DFT results

Hf3PtS8 (space group P-3m1), Ga substituting for Pt, 1 in 4
functional: r2SCAN+rVV10
unit-cell parameter a: 3.601 angstrom
c lattice constant: 22.79 angstrom
mean dopant–neighbour distance over the 6 closest atoms: 2.472 angstrom
per-atom volume change ΔV/V0: -0.262 %

Mg5Zr2Ta2 (space group Immm)
functional: HSE06 hybrid DFT
incompressibility: 67 GPa

Sc4HfTiO10 (space group Cm), V_O⁰ (site 5 of 10), 48-atom cell
functional: r2SCAN+D3(BJ)
calculated widest band gap in the vicinity of the Fermi level: 3.290 eV
calculated energy gap between occupied and unoccupied states: 0.366 eV

Ca6Pd5Ag (space group Cmmm)
functional: DFT (PBEsol)
formation energy per atom: -0.57 eV per atom

CuAsF5 (space group C2/c), sheet, 1 layer
functional: HSEsol
remark: not the ground state
calculated electronic band gap: 3.56 eV

VMo3N4 (space group P-6m2), H_i⁰, 32-atom cell, from the pure elements
functional: r2SCAN meta-GGA
formation enthalpy: 1.18 eV

Ni3Ga2Al (space group P-3m1)
functional: r2SCAN meta-GGA
unit-cell parameter a: 4.057 angstrom
c lattice constant: 4.985 angstrom

HgMgSeTe (space group R3m), In substituting for Hg, 1 in 7
functional: r2SCAN meta-GGA
unit-cell parameter a: 4.516 angstrom
c lattice constant: 21.53 angstrom
mean dopant–neighbour distance over the 4 closest atoms: 2.696 angstrom
per-atom volume change ΔV/V0: 1.097 %

W3Mo2S7Se3 (space group Cm), P_S (site 5 of 7), 1 in 14
functional: HSE06+D3(BJ)
remark: doubtful: it includes the strain energy of another functional's geometry
substitution energy: 2.04 eV

Cs2CdAsH (space group P21/m), (010) surface plane, 6.7 Å film
functional: DFT-LDA
E_vac − E_VBM: 2.47 eV

Na2NiCrF7 (space group Imma)
functional: DFT (PBEsol)
electron band mass: 2.42 m_0

YbRhIn5 (space group P4/mmm), Ca substituting for Yb, 1 in 4
functional: r2SCAN meta-GGA
remark: doubtful
density of electronic states g(E) within roughly 0.4 eV on either side of the Fermi level: 1.071 states/eV per atom

SrAu4ZnIn, slab model of the (100) surface, about 7 Å thick, with Cu for the outermost Au
functional: HSE06 hybrid DFT
remark: doubtful
density of electronic states g(E) within roughly 0.2 eV on either side of the Fermi level: 0.276 states/eV per atom

Ta2S (space group P4/nmm), two-dimensional crystal, 2 layers
functional: DFT-LDA
density of electronic states g(E) within roughly 0.2 eV on either side of the Fermi level: 0.591 states/eV per atom

KNa2P (space group Pmmn), (010) surface plane, 16.0 Å film
functional: HSE12
calculated electronic band gap: 1.11 eV

CdHg3STe3 (space group Amm2)
functional: DFT-LDA
volume per atom: 31.2 Å3/atom

Tl2SnO3 (space group Pnma), V_Tl⁰ (4-fold site), 48-atom cell
functional: r2SCAN meta-GGA
calculated widest band gap in the vicinity of the Fermi level: 1.448 eV
calculated energy gap between occupied and unoccupied states: 0.000 eV

URhIn (space group P-62m), (10-10) surface plane, 6.2 Å film
functional: DFT (PBEsol)
net spin moment: 0.77 Bohr magnetons per atom

Sc2FeIn (space group P4/mmm), (110) surface plane, 6.7 Å film
functional: DFT-LDA
remark: doubtful: it includes the strain energy of another functional's geometry
surface energy σ: 1.92 J/m²

Ge3P4 (space group P-43m), Si_Ge, 1 in 24
functional: vdW-DF-C09
calculated energy gap between occupied and unoccupied states: 0.132 eV

Ag2Cd3HgAl2S8 (space group Pm)
functional: PET-OMat-S (machine-learned potential)
polycrystalline shear modulus in the Voigt-Reuss-Hill approximation: 15.54 GPa
VRH-averaged elastic modulus E: 42.19 GPa
highest Gamma-point phonon wavenumber of the calculated cell: 406.6 cm^-1
E_mix (ref. AgCd2AlS4 and AgHg2AlS4, both Ama2): -1.849 meV/atom
Poisson's ratio (Hill): 0.357
longitudinal sound velocity vl (polycrystalline): 3.907 km/s

Cu2Sb2Se5 (space group C2/m), two-dimensional crystal, 1 layer
functional: vdW-DF2
formation energy per atom: -0.10 eV per atom

ZrIBr2 (space group Amm2), V_Br⁰ (site 1 of 3), 32-atom cell, from the pure elements
functional: rVV10
formation enthalpy: 3.84 eV

In6Ga2As5Sb3 (space group Cm), V_Sb⁰ (site 1 of 3), 32-atom cell
functional: HSE06 hybrid DFT
remark: doubtful: a missing or small moment may come from starting with too little spin, or none
M_tot per cell: 0.000 Bohr magnetons
maximum atom-resolved spin moment: 0.000 Bohr magnetons

ordered Cd0.75Zn0.25Se (space group Pm), V_Se⁰ (site 1 of 4), 32-atom cell
functional: DD-r2SCANH
calculated widest band gap in the vicinity of the Fermi level: 2.694 eV
calculated energy gap between occupied and unoccupied states: 2.694 eV

MnSe2O5 (space group C2/c), (001) surface, 10.2 Å film
functional: r2SCAN meta-GGA
net spin moment: 0.62 Bohr magnetons per atom

NbWS3Se, Se_S⁰ (site 2 of 3) in a sheet, 36-atom cell
functional: rMS-RPBEl
remark: doubtful
work function: 5.69 eV

Ga4GeSb2Se (space group I-42m), Bi_Sb, 1 in 10
functional: r2SCAN meta-GGA
substitution energy: 0.55 eV

Sc3NiAu2 (space group P4/mmm), Cu_Au, 1 in 8
functional: r2SCAN+SOC
substitution energy: 1.16 eV

VSe2H (space group R3m), sheet, 3 layers
functional: vdW-DF3-opt1
calculated electronic band gap: 0.99 eV

Cd3Ga2HfO8 (space group Cm)
functional: HSE06 hybrid DFT
unit-cell parameter a: 17.98 angstrom
b-axis length: 3.354 angstrom
c lattice constant: 6.009 angstrom

Pt2Cu3Al2 (space group R3m), (11-20) surface, 5.5 Å film
functional: DFT (PBEsol)
surface energy σ: 1.68 J/m²